Q: What does PET-OMat-S (machine-learned potential) give for the Sc-Au compound ScAu₂ (space group I4/mmm, tetragonal)?
A: The lowest zone-centre optic mode frequency (negative when imaginary) is 87.65 cm^-1.

Task: estimate the r²SCAN+SOC result for Hf₂CSi (space group Pmmn, orthorhombic) (at 12 GPa).
Answer: N(E) within ~0.2 eV of EF 0.202 states/eV per atom